Calculations on initially bare diamond(100), with symmetric dimers (2×1), after adsorbing 7.9 HF per nm² (A = 1.01 nm² per surface cell) with HSE06//r2SCAN+rVV10 (remark: r2SCAN+rVV10 missed its lab check on level shifts; r2SCAN+rVV10's magnetism here may be an artefact) yield a change in the vacuum level from the unmodified surface, with potentials aligned deep in the slab of -0.22 eV.
With RPBE//r2SCAN+rVV10, we obtain for (0001)-oriented GaN with NH$_2$ (θ = 0.75) and NH$_3$ (θ = 0.25) on separate top Ga atoms, after Br-for-NH$_2$ substitution at an areal density of 1.0 × 10¹⁴ cm⁻² (A = 1.05 nm² per surface cell) (remark: the polar slab has an unscreened field) a change in the vacuum level from the unmodified surface, with potentials aligned deep in the slab of 0.33 eV.